Computed values

crystal & symmetry & system & theory & remark & result \\
\hline
Zn2TeSe & P3m1 & electrons & r2SCAN + spin-orbit coupling & - & highest power factor normalised by the relaxation time at 300 K 1.4 ×10¹⁰ W/(m K² s); highest power factor normalised by the relaxation time at 600 K 4.0 ×10¹⁰ W/(m K² s); highest power factor normalised by the relaxation time at 900 K 7.2 ×10¹⁰ W/(m K² s) \\
copper platinum oxide CuPtO2 & Pmna, no. 53 & - & r2SCAN and HSE06 & - & highest infrared-active longitudinal optical mode frequency 655 cm-1 \\
Bi2Te2Se & P2_1/m, no. 11 & electrons in the conduction band & HSE06 + spin-orbit coupling & - & S (600 K, doping 1e+18 cm⁻³) -146 μV K⁻¹; S (600 K, doping 1e+19 cm⁻³) -184 μV K⁻¹; S (600 K, doping 1e+20 cm⁻³) -182 μV K⁻¹; S (600 K, doping 1e+21 cm⁻³) -51 μV K⁻¹ \\
lithium nitride LiN3 & C2/m, no. 12 & - & r2SCAN meta-GGA & - & optical dielectric constant 2.76; ionic contribution to the dielectric constant 6.40; RI 1.66; Δn 0.532; electronic zero-frequency reflectivity R(0) 0.062; electronic contribution to the polarizability 3.78 Å³ per formula unit \\
Ba3AlS4Br & Pnma, no. 62 & at 600 K & r2SCAN+rVV10 & - & lattice thermal conductivity 0.54 W/(m·K); κ_lat without phonon-isotope scattering 0.54 W/(m·K); lattice thermal conductivity κL for 100 nm grains 0.49 W/(m·K); thermal diffusivity α (lattice only) 0.37 mm²/s; heat capacity at constant volume (Cv) 1.45 MJ/(m³ K); heat-capacity-weighted anharmonic phonon linewidth as a percentage of frequency 8.0 \\
perovskite SmTiO3 & - & - & r2SCAN+U and HSE06 & - & highest infrared-active longitudinal optical mode frequency 685 cm-1 \\
TmP & Fm-3m & holes & HSE06 hybrid DFT & - & S (600 K, doping 1e+18 cm⁻³) -11 μV K⁻¹; S (600 K, doping 1e+19 cm⁻³) -11 μV K⁻¹; S (600 K, doping 1e+20 cm⁻³) -7 μV K⁻¹; S (600 K, doping 1e+21 cm⁻³) 27 μV K⁻¹ \\
KPO3NH3 & P21/c & - & r2SCAN meta-GGA & - & specific heat cv at 298 K 0.850 kJ/(kg K) \\
KCuZrSe3 & Cmcm & - & HSE06 + spin-orbit coupling & - & intrinsic electrical conductivity divided by the relaxation time at 600 K 0.00095 ×10¹⁸ per Ω m s; intrinsic electrical conductivity divided by the relaxation time at 900 K 0.036 ×10¹⁸ per Ω m s \\
RbZn4As3 & P4/mmm & - & r2SCAN meta-GGA & - & ⟨ωph⟩ 123 cm-1; first-moment Debye temperature 235 K; max. phononic bandgap width 11 cm-1; ZPE 22.8 meV/atom; specific heat cv at 298 K 0.337 kJ/(kg K) \\
Ag3PSe4 & Pmn2_1, no. 31 & holes in the valence band & HSE06 + spin-orbit coupling & - & highest power factor normalised by the relaxation time at 300 K 14 ×10¹⁰ W/(m K² s); highest power factor normalised by the relaxation time at 600 K 28 ×10¹⁰ W/(m K² s); highest power factor normalised by the relaxation time at 900 K 35 ×10¹⁰ W/(m K² s) \\
strontium calcium hafnium oxide SrCa3Hf4O12 & Pm, no. 6 & - & r2SCAN meta-GGA & - & static εr 29.6 \\
Hg3O2Cl2 & P2_1/c, no. 14 & holes in the valence band & HSE06 + spin-orbit coupling & - & highest power factor normalised by the relaxation time at 300 K 16 ×10¹⁰ W/(m K² s); highest power factor normalised by the relaxation time at 600 K 32 ×10¹⁰ W/(m K² s); highest power factor normalised by the relaxation time at 900 K 37 ×10¹⁰ W/(m K² s) \\
SrWON2 & P1, no. 1 & - & r2SCAN meta-GGA & signs depend on the cell's orientation & piezo coefficient d31 -1.7 pC/N; piezo coefficient d32 -3.4 pC/N; piezo coefficient d33 -13.2 pC/N; piezo coefficient d34 9.5 pC/N; piezo coefficient d35 -2.5 pC/N; piezo coefficient d36 -0.8 pC/N \\
barium antimonide BaSb2 & P2_1/m, no. 11 & - & r2SCAN + spin-orbit coupling & The undoped crystal's own electrons and holes change the coefficient by 10 μV/K or more up to 10²⁰ per cm³ at 300 K, up to 10²⁰ at 600 K and up to 10²⁰ at 900 K, and the second set's often at heavier doping and lower temperature too. Those values, of which some even have their sign reversed, hang on the overlap, and on giving electrons and holes the same relaxation time. r2SCAN can close a real gap & carrier concentration n = p in the undoped material at 300 K 5.7e+19 per cm³; carrier concentration n = p in the undoped material at 600 K 9.6e+19 per cm³; carrier concentration n = p in the undoped material at 900 K 1.6e+20 per cm³ \\
cubic perovskite RbMnCl3 & - & - & r2SCAN+U & - & magnetization M 0.00 μB/atom \\
YSiF7 & P2_1, no. 4 & - & r2SCAN meta-GGA & - & rms vibrational amplitude of yttrium along a single axis at T = 0 K 0.035 Å; rms vibrational amplitude of silicon along a single axis at T = 0 K 0.040 Å; rms vibrational amplitude of fluorine along a single axis at T = 0 K 0.062 Å \\
LiSrB3S6 & Cc & - & r2SCAN meta-GGA & - & convex hull distance ΔE_hull 0.0 meV/atom; crystal binding energy relative to isolated atoms 4.65 eV atom⁻¹; mass density 2.28 g/cm³ \\
β-K2Te2 & - & at 300 K & r2SCAN+rVV10 & - & frequency at which the normalised accumulated lattice thermal conductivity for 100 nm crystallites reaches 50% 31 cm-1; frequency at which the normalised accumulated lattice thermal conductivity for 100 nm crystallites reaches 90% 56 cm-1 \\
IO2 & P2_1/c, no. 14 & - & r2SCAN and r2SCAN+rVV10 & - & static εr 17.1 \\
BaZnF4 & Cmc21 & - & r2SCAN meta-GGA & - & highest infrared-active longitudinal optical mode frequency 499 cm-1 \\
BaCrSeO6 & C2, no. 5 & - & r2SCAN meta-GGA & without LO-TO splitting & top zone-centre optical mode 717 cm-1 \\
strontium silicide SrSi2 & P4_332, no. 212 & holes in the valence band & r2SCAN + spin-orbit coupling & The undoped crystal's own electrons and holes change the coefficient by 10 μV/K or more up to 10²⁰ per cm³ at 300 K, up to 10²⁰ at 600 K and up to 10²⁰ at 900 K, and the second set's often at heavier doping and lower temperature too. Those values hang on the overlap, and on giving electrons and holes the same relaxation time. r2SCAN can close a real gap. HSE06 gives these bands a gap of 0.05 eV & S (300 K, doping 1e+18 cm⁻³) 45 μV K⁻¹; S (300 K, doping 1e+19 cm⁻³) 50 μV K⁻¹; S (300 K, doping 1e+20 cm⁻³) 76 μV K⁻¹; S (300 K, doping 1e+21 cm⁻³) 28 μV K⁻¹ \\
hafnium nitride Hf3N4 & C2/m, no. 12 & - & r2SCAN meta-GGA & - & highest phonon frequency ω_max 783 cm-1; ⟨ωph⟩ 364 cm-1; first-moment Debye temperature 698 K; max. phononic bandgap width 0 cm-1; ZPE 67.6 meV/atom; specific heat cv at 298 K 0.222 kJ/(kg K) \\